* thermal ALD of rhodium on Rh(111) from (acetylacetonato)(1,5-cyclooctadiene)rhodium and H2O2, doses: 10 Pa for 2 s then 100 Pa for 10 s, with 5 s purges, acac: acetylacetonate, cod: 1,5-cyclooctadiene: a mean-field microkinetic model on RPBE//rev-vdW-DF2 (worse than guessing on published processes) (remark: this model missed its lab check; the model has no sink for the precursor's carbon, so any that stays limits growth; no growth of Rh; that may be false, as this functional puts deposition too far uphill) net Rh GPC at 100 °C 0.00 atoms/nm², net Rh GPC at 400 °C -0.083 atoms/nm²
* an interstitial O2 molecule in amorphous In-Ga oxide (In:Ga = 2:1), at a site beside a void where it rests at charge 0 as a triplet O2 molecule, with O bonded to no metal, and O bonded to In at 2.62 Å: HISS (remark: a learned potential made the glass; not checked against measurements, and a related check on crystals missed; one site in one model) transition level (0/2−) below Ec 1.31 eV, acceptor level (0/−) below Ec 1.23 eV, double acceptor level (−/2−) below Ec 1.39 eV